Simulation summary

clean (010) face of orthorhombic NiSi (Pnma, shortest axis b), surface Ni atom (bonded to H and 4 Si, and to Si of the adsorbate; 0.1 Å above the adsorbate-free surface's top heavy atom) beside reacted SiH3Cl (split into SiH3 (on Ni and Si) and Cl (on Si)), adsorbed at a surface density of 0.89 × 10¹⁴ per cm² / r2SCAN+rVV10 (remark: the thin slab distorts; the surface is metastable, as it has a lower form; other products may be lower) / d(Ni–H) 1.64 Å / smallest bonded Ni–Si distance 2.25 Å / longest Ni–Si bond length 2.41 Å / d(Ni–Si_ads) 2.48 Å